Computed values

(010) ThCuRbSeS₂ surface (Cmcm, #63) by r2SCAN meta-GGA -> ionization energy 2.81 eV
(101̄) Al₂SiO₅ surface (C2/m, #12) by r2SCAN meta-GGA -> ionization energy 7.51 eV